Simulation summary

Calculations on an O vacancy with added H and F near the interface of Si4O5N2 on Si(001) (in the amorphous Si₄O₅N₂, 0.3 Å away from interface 1) with hybrid DFT (HSE06) (remark: one site in one model; its depth differs with its charge) yield a net spin moment, q = +1 of 1 Bohr magnetons and a Hirshfeld spin moment of the Si atom carrying the most spin, charge state +1 of 0.55 Bohr magnetons.
Calculations on a Ga atom (bonded to 4 O; to 5 O without the defect; 2.20 Å from the defect) at an O vacancy (charge +2; the missing O was bonded to 3 Ga; nearest metals Ga at 1.9 Å, Ga at 2.2 Å, Ga at 2.9 Å, Ga at 3.0 Å and Ga at 3.2 Å) in glassy Ga₂O₃ with DFT (r2SCAN) (remark: not checked against measurements; a learned potential made the glass; includes a lasting rearrangement of the glass; without the cell's charged background, about 0.2 eV higher per unit of positive charge; with the core hole its sign may differ) yield an initial-state ΔBE(Ga 1s) vs. the Ga mean in the defect-free film of 0.68 eV and a change in the atom's initial-state Ga 1s binding energy on introducing the defect of 0.49 eV.
Calculations on a single Ni atom adsorbed on clean RuO₂(110) with rev-vdW-DF2 yield a shortest distance to an O atom at the most stable adsorption site of 1.82 angstrom, a height h at the preferred adsorption site, above the top atom of the clean surface of 1.11 angstrom, a Bader charge at the most stable site of 0.75 e and an unsigned Hirshfeld spin moment of the adatom in its ground-state adsorption site of 0.98 Bohr magnetons.
With HSE06 (partly with r2SCAN force constants) + T-matrix and Boltzmann transport, we obtain for the Clᵢ defect in gallium(III) nitride (direction-averaged, q = +1, n_def = 1e20 cm⁻³, carrier-phonon scattering not included) (remark: the same calculation in r2SCAN missed its lab check on dopants that give free carriers; the defect's scattering is probably a little low; rough, as a distortion around the defect is nearly unstable) a lattice thermal conductivity κL at 200 K of 70.3 W/(m·K), a lattice thermal conductivity κL at 400 K of 52.6 W/(m·K) and a lattice thermal conductivity κL at 600 K of 42.4 W/(m·K).
Calculations on the etch step CF3I(g) → CF3 (on 1 O and 1 Ti) + I (on 1 Ti), with the surface's Ti-O parted (CF3I breaking its C-I bond) on clean (001) surface of anatase TiO₂ (surface area of 1.28 nm² per cell) with transition-state theory on r2SCAN+rVV10 (remark: not checked against measurements; the surface is metastable, as it has a lower form) yield a common logarithm of the reaction frequency per free site in s⁻¹ at 250 °C, gas supplied at 1 Torr of -7.9, a common logarithm of the reaction frequency per free site in s⁻¹ at 600 °C, gas supplied at 1 Torr of -4.0, a base-10 logarithm of the forward rate constant in s⁻¹ at 25 °C, with the adsorbed state as the initial state of -17.2, a base-10 logarithm of the forward rate constant in s⁻¹ at 250 °C, with the adsorbed state as the initial state of -4.4 and a base-10 logarithm of the forward rate constant in s⁻¹ at 600 °C, with the adsorbed state as the initial state of 2.5.
With RPBE//r2SCAN+rVV10, we obtain for the reaction In-O-H* + SiH3(NiPr2) → In-O-SiH3* + HNiPr2 (next cycle's ligand exchange; following O-H* + InMe3 → O-InMe2* + CH4 and then O-InMe2* + H2O → O-InMe(OH)* + CH4 and then O-InMe(OH)* + H2O → O-In(OH)2* + CH4; the grafted In is bonded to one O and one OH of the surface) on α-cristobalite SiO₂(101) slab with 4.9 single Si–OH groups per square nanometer of surface (in-plane supercell area of 1.63 nm²) (remark: not checked against measurements; the starting surface has a lower form) a reactant adsorption energy (negative if bound) of 0.75 eV.
With HSE06 on r2SCAN+rVV10 geometries, we obtain for a free-standing HfO₂ slab (parent phase: tetragonal P42/nmc, orientation: (001), cation layers: 6) (1 adsorbed HCl per face per 25 Å² surface unit cell, indices based on a 3.6 × 3.6 × 5.2 Å unit cell) (remark: not checked against measurements; the film left that phase as it relaxed, and what it became depends on the search) a slab energy in excess of the bulk crystal and free HCl at 0 K, divided by the total area of both surfaces of 0.049 J/m².
With DFT (r2SCAN), we obtain for a Ga atom (with a share of the trapped electrons; neighbours O at 1.91, 1.91 and 2.05 Å; nearest metal Ga at 2.47 Å; 2.55 Å from the defect) at interstitial H (charge -1; as a hydroxyl; nearest metals Ga at 2.3 Å, Zn at 2.4 Å, Ga at 2.6 Å, Ga at 3.1 Å and Zn at 3.2 Å) in amorphous gallium zinc oxide with an atomic Ga:Zn ratio of 5:1 (remark: not checked against measurements; a learned potential made the glass; metals trap two of the electrons; without the cell's charged background, about 0.2 eV higher per unit of positive charge; with the core hole its sign may differ) an initial-state ΔBE(Ga 1s) vs. the Ga mean in the defect-free film of -0.03 eV and a change in the atom's initial-state Ga 1s binding energy on introducing the defect of -0.11 eV.
Calculations on an O atom (bonded to 4 In; 3.85 Å from the defect) at interstitial H (charge -1; as H on metal; nearest metals Ga at 1.6 Å, In at 2.8 Å, In at 3.1 Å, In at 3.3 Å and Ga at 3.3 Å) in amorphous In-Ga-Zn oxide (In:Ga:Zn = 4:1:1) with LAK on r2SCAN geometries (remark: such values missed their lab check; a learned potential made the glass; usually not the lowest form at this charge) yield a ¹⁷O NMR quadrupolar coupling parameter C_Q of 1.82 MHz.
Calculations on Al(hfac)(CH3)2 adsorbed on Al/Cu-terminated η2-CuAl(001) (axes b < c < a) (hfac: hexafluoroacetylacetonate) with rev-vdW-DF2 (remark: this method missed its lab check on binding energies) yield a G_ads (harmonic), 10 Pa, 200 °C of -1.20 eV, a G_ads (harmonic), 10 Pa, 300 °C of -0.86 eV and a G_ads (harmonic), 10 Pa, 400 °C of -0.53 eV.
With transition-state theory on PBEsol, we obtain for a single Cu adatom on a 1-ML pseudomorphic Co overlayer on Rh(111) (remark: not checked against measurements; the added element's arrangement is assumed; the prefactor is assumed, and may be tenfold off) an adatom-surface atom exchange rate per path at 25 °C of 800 s⁻¹, an adatom-surface atom exchange rate per path at 100 °C of 65000 s⁻¹, an adatom-surface atom exchange rate per path at 250 °C of 9.7e+06 s⁻¹ and an adatom-surface atom exchange rate per path at 400 °C of 1.6e+08 s⁻¹.
With r2SCAN+rVV10, we obtain for the reaction N-AlH2(NMe3)* + NH3 → N-AlH(NH2)(NMe3)* + H2 (co-reactant's ligand exchange; following N-H* + AlH3(NMe3) → N-AlH2(NMe3)* + H2; the grafted Al is bonded to one N and two NH2 of the surface) on AlN (10-10) facet with one Al–NH₂ bond per top Al and one N–H bond per top N (in-plane supercell area of 0.93 nm²) (remark: not checked against measurements) a reactant adsorption energy (negative if bound) of -0.48 eV and a pre-desorption reaction energy E_rxn (vs. separated reactants) of -0.77 eV.
Calculations on the reaction Ti(CH3)Cl3* + Si* → Ti(CH3)Cl2* + SiCl* on Si/Ti-terminated C54-TiSi2(131) (axes a < b < c) with rev-vdW-DF2 (remark: this method missed its lab check; the barrier may be too low, as DFT didn't follow the whole path) yield an Ea relative to separately adsorbed reactants of 0.99 eV.
With LC-ωPBE-D3(BJ)/SMD//B3LYP-D4, we obtain for the aqueous cleavage of the Si-N bond of SiF3-N(CH3)2 (a cluster model of SiCN) by OH⁻ (3 further explicit waters, etchant at 1 mol/L, associative path) (remark: this method missed its lab check; ωB97M-V's Si-N barriers are far below those from measured etch rates) an overall free-energy barrier ΔG‡ (25 °C, largest climb from the reactants or any earlier minimum) of 49.0 kJ/mol and a base-10 logarithm of the per-bond Eyring rate in s⁻¹ at 25 °C and an etchant concentration of 1 mol L⁻¹ of 4.2.
With DFT (r2SCAN), we obtain for Al₃Pd₂ (P-3m1, no. 164) (D5₁₃ structure, uniaxial tension along [10-10], all other stress components relaxed) (remark: not checked against measurements) an engineering strain corresponding to the ideal tensile strength of 20 %.
Calculations on the Si₃H₈* → SiH₃SiH₂SiH₂* + H* step on Ni/Si-terminated NiSi(111) carrying 1.9 preadsorbed N,N'-dimethylacetamidinate (Me-amd) ligands per nm² (1.54 nm² cell, Me-amd: N,N'-dimethylacetamidinate) with rev-vdW-DF2 (remark: the layer rearranges into a higher form than its reference, and a lower one may exist; the search may have missed a lower arrangement of the layer; the saddle is mainly another motion than the bond's breaking; a reactant or product has no intact minimum) yield a Si-H separation at the saddle point for the dissociating bond of 1.53 angstrom, a TS imaginary mode frequency with a frozen slab (absolute value) of 41 1/cm, a net Bader charge on the adsorbate in the activated complex of -0.13 e and a ZPVE correction to the forward barrier height of -0.01 eV.